Calculated properties

r2SCAN+U run on ScZrV2O6 (P1) finished: formation energy per atom = -3.16 eV per atom
r2SCAN+U run on MoP₂O₇ (No. 14) finished: density of states effective mass for electrons = 8.3 m0, effective density of states for electrons at T = 300 K = 6e+20 cm⁻³, gap to the next-higher conduction band in the same spin channel = 0.00 eV, separation between Ec↑ and Ec↓ = 1.16 eV, hole eff. mass = 10 m0, mdh* = 7.5 m0
r2SCAN run on Sr₂PdGe (No. 38) finished: abs. cross section per particle volume (small sphere in water, 400–700 nm) = 22 μm²/μm³, abs. cross section per particle volume (small sphere in water, 700–1350 nm) = 5.0 μm²/μm³
HSE06 run on RbYBe2Cl8 (R-3) finished: calculated minimum direct band gap = 5.33 eV, calculated Eg^SOC = 5.27 eV
r2SCAN+rVV10 run on Sr₃InP₃ (No. 64) finished: stiffness coefficient c44 = 27.7 GPa, stiffness coefficient c55 = 25.5 GPa, stiffness coefficient c66 = 22.8 GPa
r2SCAN run on Hf₂Ni₂P₃ (No. 12) finished: number of electrons in occupied 5d states per Hf atom = 3.2, Hf 5d-band center vs. EF (occupied states) = -3.56 eV, number of electrons in occupied 3d states per Ni atom = 8.9, Ni 3d-band center vs. EF (occupied states) = -2.56 eV, number of electrons in occupied 3p states per P atom = 3.8, P 3p-band center vs. EF (occupied states) = -4.66 eV
r2SCAN+rVV10 run on FrEuZnTe₃ (No. 63) finished: density of states at the Fermi level = 0.52 per eV per atom
r2SCAN run on MgGaCrS₄ (No. 74) finished: first-order pressure coefficient of the electronic gap = -8.1 meV/GPa, calculated change in band gap per unit volumetric strain = 0.69 eV, calculated V(∂Eg^dir/∂V) = 0.61 eV, volume dependence of the magnetic moment, ∂ln m/∂ln V = 0.36, K = 85.0 GPa
r2SCAN run on Ca₂Sb₂O₆(O₂) (No. 2) finished: minimum O–O interatomic distance = 1.44 Å, shortest Sb–O bond length = 1.89 Å, shortest Ca–O bond length = 2.26 Å
r2SCAN+rVV10 run on C₃₆H₃₆Fe₂O₂S₂Sn (No. 1) finished: number of electrons in occupied 1s states per H atom = 0.6, centroid of the occupied H 1s PDOS (E_VBM = 0) = -6.29 eV, number of electrons in occupied 2p states per C atom = 2.9, centroid of the occupied C 2p PDOS (E_VBM = 0) = -5.12 eV, number of electrons in occupied 2p states per O atom = 4.8, centroid of the occupied O 2p PDOS (E_VBM = 0) = -3.51 eV
r2SCAN+U run on AgNiIrF₆ (No. 163) finished: stiffness coefficient c11 = 101 GPa, stiffness coefficient c12 = 63.8 GPa, stiffness coefficient c13 = 46.9 GPa, stiffness coefficient c33 = 51.2 GPa, stiffness coefficient c44 = 16.6 GPa, stiffness coefficient c15 = 3.7 GPa
r2SCAN+rVV10 run on KCaYCl₆ (No. 163) finished: valence-band separation Ev1 − Ev2 = 0.00 eV
r2SCAN run on Sr₃In₂ (No. 15) finished: formation energy per atom = -0.48 eV per atom
r2SCAN run on Sr₃Pd₂Pt₂Ga₄ (No. 164) finished: number of electrons in occupied 4d states per Pd atom = 9.4, Pd 4d-band center vs. EF (occupied states) = -3.31 eV, number of electrons in occupied 5d states per Pt atom = 9.2, Pt 5d-band center vs. EF (occupied states) = -3.32 eV, number of electrons in occupied 4s states per Ga atom = 1.5, Ga 4s-band center vs. EF (occupied states) = -6.33 eV
r2SCAN run on Ca₂Rh₄InSn₃ (No. 115) finished: calcium 3d density of states at the Fermi energy per eV per calcium atom = 0.30, rhodium 4d density of states at the Fermi energy per eV per rhodium atom = 0.46, indium 5s density of states at the Fermi energy per eV per indium atom = 0.064, indium 5p density of states at the Fermi energy per eV per indium atom = 0.44, tin 5s density of states at the Fermi energy per eV per tin atom = 0.050, tin 5p density of states at the Fermi energy per eV per tin atom = 0.40
HSE06 run on VWO₄ (No. 2) finished: calculated band gap Eg = 1.23 eV